Calculated properties

r2SCAN run on FeB-type EuCu (100), Eu-terminated, with Cu beneath finished: m_loc of the uppermost Eu sites = 6.98 μB
r2SCAN run on U4Al7Si5 (112) [#139], U4Al7Si5-terminated, with U4Al7Si5 beneath finished: m_loc of the uppermost U sites = 2.31 μB
r2SCAN run on TiFeSi (010) [#38], Ti-terminated, with Si beneath finished: m_loc of the uppermost Fe sites = 2.49 μB
r²SCAN+U run on CaNiCoF6 [P42nm], (110) surface, ending in 2 F over F finished: m_loc of the uppermost Ni sites = 1.72 μB, m_loc of the uppermost Co sites = 2.58 μB
r2SCAN run on PuCoAl (010) [#38], Pu-terminated, with Co beneath finished: m_loc of the uppermost Pu sites = 4.98 μB, m_loc of the uppermost Co sites = 1.20 μB
r²SCAN+U run on Ge2MoO6 [C2/c], (110) surface, ending in Ge over 3 O finished: m_loc of the uppermost Mo sites = 0.41 μB
r2SCAN run on Ni2VSn (100) [#12], terminated by a half-occupied layer of Sn, with Ni beneath finished: m_loc of the uppermost V sites = 1.40 μB
r2SCAN run on CeIr2Ge2 (112) [#129], IrGe-terminated, with Ce2Ir2Ge2 beneath finished: m_loc of the uppermost Ce sites = 0.95 μB
r²SCAN+U run on Na3CoO3 (11-2) [#2], Na-terminated, with O beneath finished: m_loc of the uppermost Co sites = 2.69 μB
r²SCAN+U+rVV10 run on C6H12N2NiO6 (101) [#4], terminated by H (out of CH), with OH3 (out of CONH3), H, a half-occupied layer of H, H, CN (out of CONH3), CN, CH, 2 H, C (out of CH) and Ni beneath finished: m_loc of the uppermost Ni sites = 1.65 μB
r2SCAN run on YFeRh4Ga2 (001) [#123], terminated by a half-occupied layer of YGa, with 2 Rh beneath finished: m_loc of the uppermost Rh sites = 0.34 μB, m_loc of the uppermost Fe sites = 3.40 μB
r2SCAN run on β-MnSe (100), terminated by a half-occupied layer of Mn, with Se beneath finished: m_loc of the uppermost Mn sites = 4.07 μB
r2SCAN run on LaMgGe (100) [#129], terminated by a half-occupied layer of LaMgGe, with LaMgGe beneath finished: m_loc of the uppermost La sites = 0.26 μB
r2SCAN run on Ba4IrO6 (10-11) [#167], terminated by a half-occupied layer of O, with a half-occupied layer of Ir, a half-occupied layer of O and Ba beneath finished: m_loc of the uppermost Ir sites = 0.69 μB
r2SCAN run on UCr5P3 [P21/m], (100) surface, ending in Cr over P and Cr finished: m_loc of the uppermost Cr sites = 3.63 μB, m_loc of the uppermost U sites = 2.30 μB
r2SCAN run on PuMoB4 [Pbam], (100) surface, ending in B (out of PuMoB2) over B, PuMoB (out of PuMoB2) and B finished: m_loc of the uppermost Pu sites = 4.56 μB
r²SCAN+U run on heterosite FePO4 (110), terminated by a half-occupied layer of O, with Fe, a half-occupied layer of O and P beneath finished: m_loc of the uppermost Fe sites = 3.82 μB
r2SCAN run on Mg2VRh5B2 (110) [#127], terminated by a half-occupied layer of V, with MgRh2 beneath finished: m_loc of the uppermost V sites = 2.12 μB
r2SCAN run on PrCoSb2 (101) [#129], Sb-terminated, with CoSb beneath (remark: 4f moments left out) finished: m_loc of the uppermost Co sites = 1.57 μB
r²SCAN+U run on β-VO(SO4) [#62], (100) slab, terminated by O (out of O3S), with O, V, O2S (out of O3S), O, O and O3S beneath finished: m_loc of the uppermost V sites = 0.65 μB
r2SCAN run on Lu2Cr2C3 (001) [#12], Lu-terminated, with C beneath finished: m_loc of the uppermost Cr sites = 0.41 μB
r2SCAN run on Fe3Co4Ge (101) [#123], terminated by a half-occupied layer of FeGe, with 2 Co beneath finished: m_loc of the uppermost Fe sites = 3.19 μB, m_loc of the uppermost Co sites = 1.81 μB
r2SCAN run on Mn2Fe21B6 (100) [#225], terminated by a half-occupied layer of Mn, with B beneath finished: m_loc of the uppermost Mn sites = 4.06 μB, m_loc of the uppermost Fe sites = 2.92 μB
r2SCAN run on V3Co20B6 (111) [#225], terminated by 3 Co, with 3 Co and 3 B beneath finished: m_loc of the uppermost Co sites = 1.72 μB, m_loc of the uppermost V sites = 0.60 μB